r²SCAN+rVV10 run on triclinic Cu2PuCl8 [P-1] finished: volume per atom = 25 A^3/atom
r²SCAN run on tetragonal V3Mo2Pd [P4/mmm] finished: AFM ordering temperature (TN) = 274 K, magnetic transition temperature (MFA) = 322 K, Curie–Weiss θ = 152 K, magnon energy bandwidth = 310 meV, largest spin-wave velocity = 62 km s⁻¹, slowest magnon speed = 42 km s⁻¹
r²SCAN run on orthorhombic Mg3Pt3Al [Cmmm] finished: density of states at the Fermi level = 0.32 per eV per atom
r²SCAN run on rhombohedral La2Ir7 [R-3m] finished: density of states at the Fermi level = 0.88 per eV per atom
r²SCAN+U run on rhombohedral Zn2CoWO6 [R3] finished: bulk elastic modulus = 164 GPa
r²SCAN run on tetragonal La2Pd4SbP3 [P-4m2] finished: heat of formation = -1.0 eV per atom
r²SCAN run on FeAl2 [Cmcm] finished: worst-axis ρ0λ = 26.8 ×10⁻¹⁶ Ω m², current spin polarisation P = 53 %
r²SCAN + SOC run on trigonal K2Zr(PO4)2 [P-3] finished: SOC-induced valence-band spin splitting = 0.00 meV, spin-splitting parameter α of the valence band = 0.00 eV Å, spin splitting of the conduction band = 0.00 meV, conduction band spin splitting parameter αc = 0.00 eV Å
r²SCAN run on orthorhombic TmMnGe [Pnma] finished: PDOS(EF) of thulium 5d orbitals per eV per atom of Tm = 0.71, PDOS(EF) of manganese 3d orbitals per eV per atom of Mn = 0.66, PDOS(EF) of germanium 4s orbitals per eV per atom of Ge = 0.010, PDOS(EF) of germanium 4p orbitals per eV per atom of Ge = 0.13
r²SCAN run on tetragonal RhPt6Cu [P4/mmm] finished: L* = 89, color coordinate a* = 0.00, b* (CIELAB color) = 3, colour coordinate C* (CIELAB) = 3
r²SCAN+rVV10 run on AgNpBr4 [P2/m] finished: electron effective mass = 13.00 m₀
r²SCAN run on Ce2Hf2O5Se2 [I4/mmm] finished: minimum Hf–O interatomic distance = 1.93 Å, minimum Ce–O interatomic distance = 2.58 Å, minimum Ce–Se interatomic distance = 3.02 Å
r²SCAN+U run on trigonal CoAs2O6 [P-31m] finished: ratio of bulk to shear moduli (K/G) = 1.96, compressional wave velocity = 7.08 km s⁻¹, shear wave velocity = 3.90 km s⁻¹, average elastic wave velocity vm = 4.35 km s⁻¹, Debye temperature = 603 K, minimal lattice thermal conductivity (k_min) = 1.8 W/(m·K)
r²SCAN+U run on monoclinic FeSnF4 [C2/c] finished: pressure coefficient of the band gap dE_g/dP = -114 meV/GPa, calculated band gap volume deformation potential = 5.35 eV, calculated volume deformation potential of the minimum direct band gap = 5.35 eV, volume dependence of the magnetic moment, ∂ln m/∂ln V = 0.01, inverse volume compressibility = 46.9 GPa
r²SCAN+rVV10 run on Ba4Bi2O [I4mm] finished: ratio of bulk to shear moduli (K/G) = 1.70, compressional wave velocity = 3.11 km s⁻¹, shear wave velocity = 1.79 km s⁻¹, average elastic wave velocity vm = 1.99 km s⁻¹, Debye temperature = 177 K, minimal lattice thermal conductivity (k_min) = 0.33 W/(m·K)
r²SCAN run on monoclinic Ca3Ag3Zn [C2/m] finished: minimum Ag–Zn interatomic distance = 2.59 Å, NN Ag–Ag separation = 2.79 Å, minimum Ca–Ag interatomic distance = 3.14 Å
r²SCAN+rVV10 run on monoclinic BaSr2In2Sb4 [C2/m] finished: elastic constant C44 = 13.1 GPa, elastic constant C55 = 20.8 GPa, elastic constant C66 = 19.9 GPa, elastic constant C15 = 1.0 GPa, elastic constant C25 = -1.6 GPa, elastic constant C35 = 1.4 GPa
r²SCAN+U+rVV10 run on rhombohedral Mg3MnBr8 [R-3m] finished: electron effective mass = 4.50 m₀
r²SCAN+U run on LaNiIrO6 [P312] finished: pressure coefficient of the band gap dE_g/dP = -3.7 meV/GPa, calculated band gap volume deformation potential = 0.51 eV, calculated volume deformation potential of the minimum direct band gap = 0.98 eV, volume dependence of the magnetic moment, ∂ln m/∂ln V = 0.59, inverse volume compressibility = 137 GPa
r²SCAN run on monoclinic WMnP [P21/m] finished: absolute local spin moment on W including SOC = 0.20 μ_B
r²SCAN run on tetragonal LaIr2Sn2 [P4/nmm] finished: worst-axis ρ0λ = 46.8 ×10⁻¹⁶ Ω m²
r²SCAN+rVV10 run on orthorhombic Ca7Bi3O2 [Cmmm] finished: Fermi-level density of states g(EF) in the presence of SOC = 0.32 per eV per atom
r²SCAN run on Y2RuIrAl [Imm2] finished: Fermi-level density of states g(EF) in the presence of SOC = 0.47 per eV per atom, cohesive energy including spin-orbit coupling = 5.61 eV per atom
r²SCAN+rVV10 run on orthorhombic Nb4SiTe4 [Pbam] finished: PDOS(EF) of niobium 4d orbitals per eV per atom of Nb = 0.13, PDOS(EF) of silicon 3p orbitals per eV per atom of Si = 0.003, PDOS(EF) of tellurium 5s orbitals per eV per atom of Te = 0.001, PDOS(EF) of tellurium 5p orbitals per eV per atom of Te = 0.15